Task: estimate the PBEsol result for P substituting for Si (P_Si) (site 7 of 8) in GeSi2 [P3m1] (3.12% P substitution).
Answer: lattice constant a 3.905 Å, c lattice constant 18.99 Å, average nearest-neighbor distance at the 4-coordinate dopant site 2.364 Å and volume change per atom -0.465 %